Calculated properties

When TaC₂ (space group P6/mmm) is calculated with PW91+SOC, the electronic DOS in a window of about ±0.2 eV centered on the Fermi energy is 0.458 states/eV per atom and the average band velocity magnitude at EF is 7.449 10⁵ m/s.
When Ni₃Sn₂Te₂ (space group R3̄m) is calculated with PW91, the electronic DOS in a window of about ±0.2 eV centered on the Fermi energy is 0.663 states/eV per atom.
We ran GGA-PBEsol on ScInGaN₃ (space group P3m1) (+2.25% biaxial strain in the (0001) plane) and found that its shear modulus (VRH average) is 84.05 GPa, its polycrystalline Young's modulus (Hill) is 217.2 GPa, its stiffness matrix element C11 is 316.9 GPa, its stiffness matrix element C12 is 118.9 GPa and its stiffness matrix element C13 is 86.55 GPa.
When Ir₂CuAl (space group P3m1) is calculated with r²SCAN, the stiffness matrix element C13 is 131.5 GPa, the stiffness matrix element C33 is 439.1 GPa, the stiffness matrix element C44 is 90.80 GPa, the Drude plasma energy ħω_p averaged over directions is 4.892 eV, the ħω_p,ab is 5.384 eV and the Drude plasma energy ħω_p along the c axis is 3.716 eV.
We ran GGA-PBEsol on ZrTa₃C₄ (space group Pmmm) (remark: without LO-TO splitting) and found that its highest phonon wavenumber at q = 0 (without LO–TO splitting) is 674 cm^-1.
We ran PET-OMAD-S (machine-learned potential) on Na₂HF (space group P4/mmm) and found that its speed of sound (shear waves, polycrystal) is 3.577 km/s and its ΘD (elastic) is 497.1 K.
When ScZnSb (space group F4̄3m) is calculated with GGA-PBEsol (remark: without LO-TO splitting), the highest phonon wavenumber at q = 0 (without LO–TO splitting) is 193 cm^-1.
When HfTa₂C₃ (space group P3̄m1) is calculated with GGA-PBEsol, the stiffness matrix element C33 is 563.8 GPa, the stiffness matrix element C44 is 259.7 GPa, the Drude plasma energy ħω_p averaged over directions is 6.205 eV, the ħω_p,ab is 6.265 eV, the Drude plasma energy ħω_p along the c axis is 6.084 eV and the directionally averaged resistivity–mean free path product is 10.44 10⁻¹⁶ Ω m².